Calculated properties

DFT-HSE06 predicts that manganese at the zinc position (Mn_Zn) in B4 zinc monoxide (charge +2, spin 3/2, about Cs symmetry, nucleus: Zn with 4 O at 1.94 to 2.13 Å, 3.28 Å from the atom with the most spin, mean of 3 alike) (remark: the isotropic part lacks core polarization) has a ⁶⁷Zn isotropic hyperfine interaction A_iso of 1.96 MHz and a b(⁶⁷Zn) (hyperfine convention A∥ = a + 2b) of 0.20 MHz.